{"formula": "ReTe2", "sg": "P-1", "case": "Tc in an interstitial position (Tc_i)", "xc": "the study of a defect in HSE06 (with r²SCAN+rVV10's lattice and size correction)", "E_C − E_D (HSE06) [eV]": 0.46, "HSE06 acceptor ionisation energy of the defect, measured from the top of the valence band [eV]": 0.77, "ionisation energy of the defect's deepest level with respect to the nearer band edge (HSE06) [eV]": 0.40}
{"formula": "Cd4Te2SeS", "sg": "I-42m", "case": "interstitial H", "xc": "a hydrogen-like model (on r²SCAN+rVV10's band mass)", "remark": "a hydrogen-like estimate", "E_C − E_D (HSE06) [eV]": 0.01, "ionisation energy of the defect's deepest level with respect to the nearer band edge (HSE06) [eV]": 0.01}
{"formula": "Y2Mo3O12", "sg": "Pba2", "case": "Ba on Y's site", "xc": "the study of a defect in HSE06 (with r²SCAN's lattice and size correction)", "E_C − E_D (HSE06) [eV]": 4.10, "HSE06 acceptor ionisation energy of the defect, measured from the top of the valence band [eV]": 1.07, "ionisation energy of the defect's deepest level with respect to the nearer band edge (HSE06) [eV]": 1.07}
{"formula": "wurtzite SiC", "case": "S-on-Si substitution (S_Si)", "xc": "the study of a defect in HSE06 (on r²SCAN's structures)", "E_C − E_D (HSE06) [eV]": 1.13, "HSE06 acceptor ionisation energy of the defect, measured from the top of the valence band [eV]": 2.91, "ionisation energy of the defect's deepest level with respect to the nearer band edge (HSE06) [eV]": 1.23}
{"formula": "Ba2Ti3O8", "sg": "C2/m", "case": "Lu on Ba's site", "xc": "the study of a defect in HSE06 (with r²SCAN's lattice and size correction)", "E_C − E_D (HSE06) [eV]": 0.76, "ionisation energy of the defect's deepest level with respect to the nearer band edge (HSE06) [eV]": 0.76}
{"formula": "LaBiOSe2", "sg": "P4/nmm", "case": "Cl-on-O substitution (Cl_O)", "xc": "a hydrogen-like model (on r²SCAN+rVV10's band mass)", "remark": "a hydrogen-like estimate", "E_C − E_D (HSE06) [eV]": 0.00, "ionisation energy of the defect's deepest level with respect to the nearer band edge (HSE06) [eV]": 0.00}
{"formula": "polar orthorhombic ZrO2", "case": "P-on-Zr substitution (P_Zr)", "xc": "the study of a defect in HSE06 (with r²SCAN's lattice and size correction)", "E_C − E_D (HSE06) [eV]": 2.41, "HSE06 acceptor ionisation energy of the defect, measured from the top of the valence band [eV]": 3.10, "ionisation energy of the defect's deepest level with respect to the nearer band edge (HSE06) [eV]": 2.41}
{"formula": "In8SbAs7", "sg": "F-43m", "case": "S-on-As substitution (S_As)", "xc": "a hydrogen-like model (on r²SCAN+rVV10's band mass)", "remark": "a hydrogen-like estimate", "E_C − E_D (HSE06) [eV]": 0.00, "ionisation energy of the defect's deepest level with respect to the nearer band edge (HSE06) [eV]": 0.00}
{"formula": "Sn3GeO8", "sg": "Immm", "case": "Se on Ge's site", "xc": "the study of a defect in HSE06 (with r²SCAN's lattice and size correction)", "E_C − E_D (HSE06) [eV]": 1.29, "ionisation energy of the defect's deepest level with respect to the nearer band edge (HSE06) [eV]": 1.29}
{"formula": "cubic La2O3", "sg": "Ia-3", "case": "F-on-O substitution (F_O)", "xc": "the study of a defect in HSE06 (with r²SCAN's lattice and size correction)", "E_C − E_D (HSE06) [eV]": 0.51, "ionisation energy of the defect's deepest level with respect to the nearer band edge (HSE06) [eV]": 0.51}
{"formula": "Ba4ZrO6", "sg": "R-3c", "case": "W on Zr's site", "xc": "the study of a defect in HSE06 (with r²SCAN's lattice and size correction)", "E_C − E_D (HSE06) [eV]": 0.92, "HSE06 acceptor ionisation energy of the defect, measured from the top of the valence band [eV]": 3.88, "ionisation energy of the defect's deepest level with respect to the nearer band edge (HSE06) [eV]": 1.49}
{"formula": "wollastonite (CaSiO3)", "sg": "P-1", "case": "Cr on Si's site", "xc": "the study of a defect in HSE06 (with r²SCAN's lattice and size correction)", "E_C − E_D (HSE06) [eV]": 4.86, "HSE06 acceptor ionisation energy of the defect, measured from the top of the valence band [eV]": 4.22, "ionisation energy of the defect's deepest level with respect to the nearer band edge (HSE06) [eV]": 2.46}
{"formula": "NdAsO4", "sg": "P2_1/c", "case": "Se-on-As substitution (Se_As)", "xc": "the study of a defect in HSE06 (with r²SCAN's lattice and size correction)", "remark": "4f levels left out", "E_C − E_D (HSE06) [eV]": 2.75, "HSE06 acceptor ionisation energy of the defect, measured from the top of the valence band [eV]": 3.55, "ionisation energy of the defect's deepest level with respect to the nearer band edge (HSE06) [eV]": 2.75}
{"formula": "beta-GeS2", "case": "As-on-Ge substitution (As_Ge)", "xc": "the study of a defect in HSE06 (with r²SCAN+rVV10's lattice and size correction)", "E_C − E_D (HSE06) [eV]": 1.70, "HSE06 acceptor ionisation energy of the defect, measured from the top of the valence band [eV]": 2.24, "ionisation energy of the defect's deepest level with respect to the nearer band edge (HSE06) [eV]": 1.70}
{"formula": "Zr5Ti7O24", "sg": "Pc", "case": "W-on-Zr substitution (W_Zr)", "xc": "the study of a defect in HSE06 (with r²SCAN's lattice and size correction)", "E_C − E_D (HSE06) [eV]": 0.91, "HSE06 acceptor ionisation energy of the defect, measured from the top of the valence band [eV]": 4.11, "ionisation energy of the defect's deepest level with respect to the nearer band edge (HSE06) [eV]": 1.32}
{"formula": "In5SnSb3Te", "sg": "P1", "case": "interstitial As", "xc": "a hydrogen-like model (on r²SCAN+rVV10's band mass)", "remark": "a hydrogen-like estimate", "E_C − E_D (HSE06) [eV]": 0.00, "ionisation energy of the defect's deepest level with respect to the nearer band edge (HSE06) [eV]": 0.00}
{"formula": "Cd3Zn2TeSe4", "sg": "Imm2", "case": "Cl-on-Te substitution (Cl_Te)", "xc": "a hydrogen-like model (on r²SCAN+rVV10's band mass)", "remark": "a hydrogen-like estimate", "E_C − E_D (HSE06) [eV]": 0.01, "ionisation energy of the defect's deepest level with respect to the nearer band edge (HSE06) [eV]": 0.01}
{"formula": "tetradymite (Bi14Te13S8)", "case": "Mo-on-Bi substitution (Mo_Bi)", "xc": "the study of a defect in HSE06 (with r²SCAN+rVV10's lattice and size correction)", "E_C − E_D (HSE06) [eV]": 0.67, "ionisation energy of the defect's deepest level with respect to the nearer band edge (HSE06) [eV]": 0.16}
{"formula": "In2GeSe4", "sg": "C2/m", "case": "Rh on Ge's site", "xc": "the study of a defect in HSE06 (with r²SCAN+rVV10's lattice and size correction)", "E_C − E_D (HSE06) [eV]": 0.18, "HSE06 acceptor ionisation energy of the defect, measured from the top of the valence band [eV]": 0.61, "ionisation energy of the defect's deepest level with respect to the nearer band edge (HSE06) [eV]": 0.18}
{"formula": "BaBi2O4", "sg": "C2/m", "case": "Sc on Ba's site", "xc": "a hydrogen-like model (on r²SCAN+rVV10's band mass)", "remark": "a hydrogen-like estimate", "E_C − E_D (HSE06) [eV]": 0.03, "ionisation energy of the defect's deepest level with respect to the nearer band edge (HSE06) [eV]": 0.03}
{"formula": "Zn2TeSe", "sg": "R3m", "case": "In on Zn's site", "xc": "a hydrogen-like model (on r²SCAN's band mass)", "remark": "a hydrogen-like estimate", "E_C − E_D (HSE06) [eV]": 0.02, "ionisation energy of the defect's deepest level with respect to the nearer band edge (HSE06) [eV]": 0.02}
{"formula": "CdIn2GeN4", "sg": "I-42m", "case": "Te-on-N substitution (Te_N)", "xc": "a hydrogen-like model (on r²SCAN's band mass)", "remark": "a hydrogen-like estimate", "E_C − E_D (HSE06) [eV]": 0.01, "ionisation energy of the defect's deepest level with respect to the nearer band edge (HSE06) [eV]": 0.01}
{"formula": "AgHg2AlS4", "sg": "I-42m", "case": "H in an interstitial position (H_i)", "xc": "a hydrogen-like model (on r²SCAN's band mass)", "remark": "a hydrogen-like estimate", "E_C − E_D (HSE06) [eV]": 0.01, "ionisation energy of the defect's deepest level with respect to the nearer band edge (HSE06) [eV]": 0.01}
{"formula": "Mg2CdSe3", "sg": "Cc", "case": "Si-on-Cd substitution (Si_Cd)", "xc": "the study of a defect in HSE06 (with r²SCAN+rVV10's lattice and size correction)", "E_C − E_D (HSE06) [eV]": 0.86, "ionisation energy of the defect's deepest level with respect to the nearer band edge (HSE06) [eV]": 0.86}